DFT results

Q: What does RPBE give for P at the Σ = 5 (210)[001] symmetric tilt grain boundary in bcc Mo (solute coverage 1.13 atoms/nm²) (remark: the same calculation in r2SCAN missed its lab check)?
A: The most negative segregation energy among the sites, from the most stable site in bulk Mo (negative = attractive) is -2.33 eV.